First-principles data

Crystal	Symmetry	System	Theory	Magnetic moment [μB/atom]
Fe-Mn-Co-Ni compound Fe5MnCoNi5	Cm	-	BEEF-vdW	1.71
double perovskite Ca2FeMoO6	-	(010) slab, film 5.5 angstroms in thickness	HSE06	0.40